Simulation summary

According to HSE, the (101) surface plane of YCu4Zn2 [I4/mmm, tetragonal] (3.9 Å film) (remark: doubtful: it includes the strain energy of another functional's geometry) has an E_surf of 1.39 J/m^2.

According to r²SCAN, S substituting for As (next to 1 Al and 3 Ga) in GaAl5As3Sb3 [P3m1] (1 in 12) has an a-axis length of 4.210 Å, a unit-cell parameter c of 20.45 Å, a mean dopant–neighbour distance over the 4 closest atoms of 2.521 Å and a per-atom volume change ΔV/V_0 of 0.218 %.